First-principles data

optB88-vdW on rev-vdW-DF2 geometries predicts that an ordered monolayer of the phosphonic acid C6H7O3P (R-PO(OH)2 → RPO3H* + H*, R = phenyl, H* on a surface anion) on rutile GeO2, clean (110) surface (packing density 4.2 molecules/nm², 3 per supercell) (remark: this kind of calculation missed its lab check; sensitive to the slab's thickness; such changes were mostly too negative; not every molecule is bonded to the surface; protons moved, so the layer isn't quite the equation's product) has a surface-dipole contribution to the work function change on coating (vacuum-level step, no band bending) of -3.04 eV.
r2SCAN+rVV10 on rev-vdW-DF2 geometries gives an ordered monolayer of the phosphonic acid C6H2F5O3P (R-PO(OH)2 → RPO3H* + ½ H2, R = pentafluorophenyl) on uncoated TiN(100) substrate (packing density 2.8 molecules/nm², 1 per supercell) (remark: this kind of calculation missed its lab check; such changes were mostly too negative) a work function shift ΔΦ on coating of 1.04 eV.
r2SCAN+rVV10 on rev-vdW-DF2 geometries predicts that an ordered monolayer of the amine C10H6F17N (R-NH2 → RNH2*, R = 1H,1H,2H,2H-perfluorodecyl) on unmodified copper (110) (packing density 3.72 molecules/nm², 2 per supercell) (remark: this kind of calculation missed its lab check; such changes were mostly too negative; a thicker slab binds a little more weakly) has a work function shift ΔΦ on coating of -1.20 eV.
BEEF-vdW on rev-vdW-DF2 geometries gives an ordered monolayer of the phosphonic acid C11H25O3P (R-PO(OH)2 → RPO3H* + ½ H2, R = undecyl) on bare Au(111) (4.58 molecules per nm², 1 per cell) (remark: this kind of calculation missed its lab check; such changes were mostly too negative; without the herringbone reconstruction) a work function shift ΔΦ on coating of -0.87 eV.
rev-vdW-DF2 predicts that an ordered monolayer of the amine C10H6F17N (R-NH2 → RNH2*, R = 1H,1H,2H,2H-perfluorodecyl) on uncoated NiAl(110) substrate (packing density 2.47 molecules/nm², 2 per supercell) (remark: this kind of calculation missed its lab check; such changes were mostly too negative) has a work function shift ΔΦ on coating of -1.14 eV.
r2SCAN+rVV10 on rev-vdW-DF2 geometries gives an ordered monolayer of the carboxylic acid C13H10O2 (R-COOH → RCOO* + ½ H2, R = biphenyl-4-yl) on unmodified nickel (111) (packing density 3.85 molecules/nm², 2 per supercell) (remark: this kind of calculation missed its lab check; such changes were mostly too negative) a work function shift ΔΦ on coating of -1.47 eV.
BEEF-vdW on rev-vdW-DF2 geometries predicts that an ordered monolayer of the carboxylic acid C7H6O2 (R-COOH → RCOO* + H*, R = phenyl, H* on a surface anion) on rutile SnO2, clean (110) surface (packing density 2.33 molecules/nm², 1 per supercell) (remark: this kind of calculation missed its lab check; sensitive to the slab's thickness; such changes were mostly too negative) has a surface-dipole contribution to the work function change on coating (vacuum-level step, no band bending) of -2.42 eV.
rev-vdW-DF2 gives an ordered monolayer of the phosphonic acid C7H9O3P (R-PO(OH)2 → RPO3H* + ½ H2, R = benzyl) on uncoated RuAl(110) substrate (packing density 3.99 molecules/nm², 2 per supercell) (remark: this kind of calculation missed its lab check; r2SCAN+rVV10's magnetism here may be an artefact; such changes were mostly too negative) a work function shift ΔΦ on coating of -1.41 eV.